| compound | symmetry | system | theory | remark | result |
|---|---|---|---|---|---|
| half-Heusler ScPtSb | F-43m | -1% biaxial strain in the (110) plane | TPSSh | - | calculated direct gap E_g,dir 1.322 eV |
| rhombohedral CsAuF6 (cesium hexafluoroaurate(V)) | #166 | +0.5% biaxial strain in the (0001) plane | PBE0-1/3+SOC | - | calculated direct gap E_g,dir 6.492 eV; strain energy 0.078 meV/atom; direction-averaged in-plane stress σ_ip (positive for tension) 0.124 GPa |
| tetragonal CuNi2Si | #123 | - | SCAN | - | calculated E_gap 0.00 eV |
| rhombohedral PdCo3Si4 | #146 | - | PBEsol | - | lowest optical phonon frequency at Γ (imaginary shown as negative) 142.7 1/cm |
| rhombohedral Mg3Ta2O8 | #166 | - | PET-OMAD-S+D3(BJ) (machine-learned potential) | - | lowest optical phonon frequency at Γ (imaginary shown as negative) 65.68 1/cm |
| orthorhombic CsGaH2 | #63 | - | BLYP | - | calculated E_gap 0.93 eV |
| monoclinic TiSe3 (titanium triselenide) | #11 | +3.6% shear strain between [010] and [100] | rVV10 | without LO-TO splitting | highest phonon wavenumber at q = 0 (without LO–TO splitting) 308 1/cm |
| TaIr2Cu | I4/mmm | - | OFR2 | - | formation energy from the elements -0.46 eV per atom |